First-principles data

Crystal & Space group & System & Theory & Remark & Formation energy [eV] \\
\hline
Ti2Pt2Se5Te3 & P3m1 & neutral vacant selenium site (site 1 of 5), relative to the pure elements, supercell of 36 atoms & LDA & doubtful: it includes the strain energy of another functional's geometry & 1.79 \\
TiNbGaC & P-6m2 & neutral titanium on the niobium site, relative to the pure elements, supercell of 32 atoms & SG4 & doubtful: it includes the strain energy of another functional's geometry & -0.31 \\
ZnMn2SnO6 & R3 & neutral manganese on the tin site, relative to the pure elements, supercell of 40 atoms & PBEsol & - & -0.28 \\
K2MgCl2I2 & I4/mmm & neutral interstitial hydrogen, relative to the pure elements, supercell of 35 atoms & LDA & doubtful: it includes the strain energy of another functional's geometry & 2.06 \\